Computed values

According to DFT (r2SCAN), a Ga atom (bonded to 4 O; 3.92 Å from the defect) at interstitial H (charge -1; as H on metal; nearest metals Ga at 1.7 Å, Ga at 1.8 Å, Ga at 2.7 Å, Ga at 3.2 Å and Ga at 3.2 Å) in amorphous indium gallium oxide with an atomic In:Ga ratio of 1:5 (remark: not checked against measurements; a learned potential made the glass; usually not the lowest form at this charge; without the cell's charged background, about 0.2 eV higher per unit of positive charge; with the core hole its sign may differ) has an initial-state Ga 1s core-level shift (CLS) from the mean Ga binding energy in the defect-free film of -0.33 eV and an initial-state Ga 1s core-level binding energy shift relative to the same atom in the defect-free structure of -0.10 eV.
At the DFT (r2SCAN) level, a Ga atom (bonded to 5 O; 2.85 Å from the defect) at interstitial H (charge -1; as a hydroxyl; nearest metals Ga at 2.5 Å, In at 2.7 Å, Ga at 2.9 Å, In at 2.9 Å and Ga at 3.1 Å) in amorphous phase of In-Ga-Zn-O with 2:3:1 cation stoichiometry (remark: not checked against measurements; a learned potential made the glass; metals trap two of the electrons, and in HSE06 such forms are almost never as stable as charge +1; without the cell's charged background, about 0.2 eV higher per unit of positive charge; with the core hole its sign may differ) shows an initial-state Ga 1s core-level shift (CLS) from the mean Ga binding energy in the defect-free film of -0.32 eV and an initial-state Ga 1s core-level binding energy shift relative to the same atom in the defect-free structure of 0.05 eV.
According to DFT (r2SCAN), a Ga atom (bonded to 4 O; 3.72 Å from the defect) at an O vacancy holding one H (charge +1; as H on metal; the missing O was bonded to 4 Zn; nearest metals Zn at 1.6 Å, Zn at 2.0 Å, Zn at 2.1 Å, Zn at 2.9 Å and Zn at 3.5 Å) in amorphous Ga-Zn oxide (Ga:Zn = 1:5) (remark: not checked against measurements; a learned potential made the glass; without the cell's charged background, about 0.2 eV higher per unit of positive charge; with the core hole its sign may differ) has an initial-state Ga 1s core-level shift (CLS) from the mean Ga binding energy in the defect-free film of -0.04 eV and an initial-state Ga 1s core-level binding energy shift relative to the same atom in the defect-free structure of 0.08 eV.
At the DFT (r2SCAN) level, a Ga atom (neighbours O at 1.82, 1.83, 1.90 and 1.97 Å; nearest metal Ga at 2.82 Å; 1.86 Å from the defect) at an O vacancy (charge +2; the missing O was bonded to 1 In and 2 Ga; nearest metals Ga at 1.9 Å, Ga at 2.1 Å, In at 2.1 Å, In at 3.3 Å and Ga at 3.5 Å) in amorphous phase of In-Ga-Zn-O with 3:2:1 cation stoichiometry (remark: not checked against measurements; a learned potential made the glass; includes a lasting rearrangement of the glass; without the cell's charged background, about 0.2 eV higher per unit of positive charge; with the core hole its sign may differ) shows an initial-state Ga 1s core-level shift (CLS) from the mean Ga binding energy in the defect-free film of 0.81 eV and an initial-state Ga 1s core-level binding energy shift relative to the same atom in the defect-free structure of 0.69 eV.